| formula | system | method | remark | result |
|---|---|---|---|---|
| clean (100)-oriented TiN surface | reaction Ru(EtCp)2 → C14H17Ru* + H* (by C-H scission, on the surface's metal atoms; Ru(EtCp)2 = bis(ethylcyclopentadienyl)ruthenium) at a full inhibitor layer of p-toluidine (bound by toluidine → C7H8N* + ½ H2; 5.6 per nm²), less one molecule per cell,, 1.78 nm² cell, gas at 10 Pa | transition-state theory on r2SCAN+rVV10 | not checked against measurements; from a constrained structure, not a true saddle; the final products' energy is unknown; with estimated vibrations | log10 of the net rate per site in s⁻¹, ignoring competing reactions (150 °C) -41.1; log10 of the net rate per site in s⁻¹, ignoring competing reactions (250 °C) -33.4; log10 of the net rate per site in s⁻¹, ignoring competing reactions (350 °C) -28.2 |
| α-cristobalite SiO2(101) with 4.9 Si-H per nm² | reaction Si-H* + RuCp2 → Si-Ru(C5H5)* + CpH (RuCp2 = bis(cyclopentadienyl)ruthenium), 1.63 nm² cell, gas at 10 Pa | transition-state theory on rev-vdW-DF2//r2SCAN+rVV10 | this method missed its lab check on sticking probabilities | log10 of the net rate per site in s⁻¹, ignoring competing reactions (150 °C) -23.5; log10 of the net rate per site in s⁻¹, ignoring competing reactions (250 °C) -18.2; log10 of the net rate per site in s⁻¹, ignoring competing reactions (350 °C) -14.8; log10 of the net rate per site in s⁻¹, ignoring competing reactions (450 °C) -12.4 |
| amorphous HfO2 bearing 6.7 fluorine atoms per square nanometer | reaction Hf(MeCp)2Me(OMe) → Hf(MeCp)2(OMe)* + Me* (Hf(MeCp)2Me(OMe) = methoxo(methyl)bis(methylcyclopentadienyl)hafnium), 1.19 nm² cell, gas at 10 Pa | transition-state theory on r2SCAN+rVV10 | this method missed its lab check on sticking probabilities; a lower path may exist; crowded by its periodic images; one patch of a glass that a learned potential made; the product can fall back, so it assumes a further step that takes 1 s; the slab has a lower form | log10 of the net rate per site in s⁻¹, ignoring competing reactions (150 °C) -5.6; log10 of the net rate per site in s⁻¹, ignoring competing reactions (250 °C) -4.5; log10 of the net rate per site in s⁻¹, ignoring competing reactions (350 °C) -5.1; log10 of the net rate per site in s⁻¹, ignoring competing reactions (450 °C) -6.6 |
| pristine Ru(0001) | reaction HfCp(NMe2)3 → C11H22HfN3* + H* (by C-H scission; HfCp(NMe2)3 = (cyclopentadienyl)tris(dimethylamido)hafnium) at a full inhibitor layer of octylphosphonic acid (bound by OctPO3H2 → PC8H18O3* + ½ H2; 5.7 per nm²), less one molecule per cell,, 1.57 nm² cell | rev-vdW-DF2//r2SCAN+rVV10 | not checked against measurements; from a constrained structure, not a true saddle; the inhibitors move aside, over an unknown barrier; the reference layer relaxed to a lower form | transition-state energy (relative to the separated reactants) 6.72 eV; activation barrier (from the adsorbed state) 7.38 eV; shift of the transition-state energy by the inhibitor (inhibited less uninhibited surface, each at its best site) 9.05 eV |
| pristine Cu(111) | reaction [C4H10O3Si]* + Ru(tmm)(CO)3 → [C4H10O3Si]Ru(tmm)(CO)2* + CO (Ru(tmm)(CO)3 = tricarbonyl(trimethylenemethane)ruthenium) at a full inhibitor layer of butyltrihydroxysilane (bound by Si(nBu)(OH)3 → SiC4H11O3* + ½ H2; 5.4 per nm²), less one molecule per cell,, 1.48 nm² cell | r2SCAN+rVV10 | not checked against measurements; a lower path may exist; from a constrained structure, not a true saddle; the reference layer relaxed to a lower form | transition-state energy (relative to the separated reactants) 3.84 eV; activation barrier (from the adsorbed state) 4.26 eV |
| pristine W(110) | reaction [C2H5O]* + MoF6 → F* + [C2H5O]MoF5 at a full inhibitor layer of ethanol (bound by EtOH → C2H5O* + ½ H2; 6.7 per nm²), 1.48 nm² cell, gas at 10 Pa | transition-state theory on optB88-vdW//r2SCAN+rVV10 | not checked against measurements; from a constrained structure, not a true saddle; the adsorbed precursor is ionized, so this holds only at about one per cell; the top may be a constrained point on the way into the layer; with estimated vibrations | log10 of the net rate per site in s⁻¹, ignoring competing reactions (250 °C) -3.4; log10 of the net rate per site in s⁻¹, ignoring competing reactions (400 °C) 0.0; log10 of the net rate per site in s⁻¹, ignoring competing reactions (550 °C) 1.2 |